We ran r²SCAN on Ba5Pt2Au2 (space group Cmce) and found that its occupation n_5p per Ba atom is 6.0, its centroid of the occupied Ba 5p PDOS (EF = 0) is -14.17 eV, its occupation n_5d per Pt atom is 9.5, its centroid of the occupied Pt 5d PDOS (EF = 0) is -2.72 eV, its occupation n_5d per Au atom is 9.9 and its centroid of the occupied Au 5d PDOS (EF = 0) is -4.67 eV. When C8H8Cl2O6 (space group P2_1/c) is calculated with r2SCAN+rVV10 shifted to the HSE06 gap, the n(0) is 1.77, the electronic dielectric constant is 3.14, the refractive index at 589 nm is 1.82, the Δn(λ → ∞) is 0.356, the birefringence Δn at 589 nm is 0.409 and the Abbe value is 19. We ran r²SCAN on CaMg2Se3 (space group Immm) and found that its computed slope of the minimum direct gap vs. ln(V/V0) is -4.29 eV and its B is 59.9 GPa. We ran r2SCAN+U on Ni5(PO4)2(P2O7)2 (space group P21/c) and found that its stiffness matrix element C46 is -6.8 GPa. We ran HSE06 on Ac2MnScO6 (space group P4/mmm) and found that its computed electronic band gap is 0.0 eV. We ran r²SCAN on Pt7Al2Sn (space group I4/mmm) and found that its principal EFG component Vzz at the Al site is 0.16 ×10²¹ V/m², its (Vxx − Vyy)/Vzz at the Al site is 0.00, its Al quadrupolar coupling magnitude is 0.572 MHz, its highest-frequency Al NQR line is 0.172 MHz, its principal EFG component Vzz at the Sn site is -0.78 ×10²¹ V/m² and its (Vxx − Vyy)/Vzz at the Sn site is 0.00. When Zr4SiC2 (space group Cmcm) is calculated with r²SCAN, the interband ε2 at 3 eV is 15 and the interband ε2 at 5 eV is 8.6. We ran r²SCAN on WMo2PtN (space group P4/mmm) and found that its N(EF) with SOC is 0.69 per eV per atom. We ran r2SCAN+U on KCrF4 (space group Cmcm) and found that its hole mass along the b-axis is 45 m_0. We ran r2SCAN+rVV10 on Tl3La2ScSe6 (space group C2/m) and found that its E above hull is 20 meV atom⁻¹, its cohesive energy per atom is 4.56 eV per atom, its ρ_calc is 6.58 g/cm3 and its formation energy E_f calculated with spin–orbit coupling (SOC) is -1.526 eV per atom. When CsRbNpO4 (space group I4mm) is calculated with r2SCAN+U, the mean Bader basin volume V_Bader of Cs is 34.2 Å^3, the mean Bader basin volume V_Bader of Rb is 26.5 Å^3, the mean Bader basin volume V_Bader of Np is 14.0 Å^3 and the mean Bader basin volume V_Bader of O is 15.6 Å^3. When CdGa2Br2Cl2 (space group C2/m) is calculated with r2SCAN+rVV10, the principal EFG component Vzz at the Br site is -15.9 ×10²¹ V/m², the (Vxx − Vyy)/Vzz at the Br site is 0.26, the Br quadrupolar coupling magnitude is 119 MHz, the highest-frequency Br NQR line is 60.1 MHz, the principal EFG component Vzz at the Cl site is 5.45 ×10²¹ V/m² and the (Vxx − Vyy)/Vzz at the Cl site is 0.24.